Calculated properties

## MoN2Ta [P3m1, No. 156]
LDA results
remark: doubtful: it includes the strain energy of another functional's geometry
heat of formation: -1.14 eV per atom

## L10-ordered GaMn, +1.5% biaxial strain in the (001) plane, other dimensions held
MACE-MPA-0 (machine-learned potential) results
energy relative to the unstrained structure: 4.653 meV/atom
avg. in-plane stress (+ = tension): 3.454 GPa

## AlCs4P4V [I222, No. 23]
SevenNet-0 (machine-learned potential) results
Voigt–Reuss–Hill shear modulus: 9.60 GPa
E_Hill: 24.86 GPa

## alpha-GeTe [R3m], at 4.5 GPa
GGA-PBEsol results
remark: doubtful: the gap is so narrow that the bands may be crossed or inverted
computed Eg^dir: 0.160 eV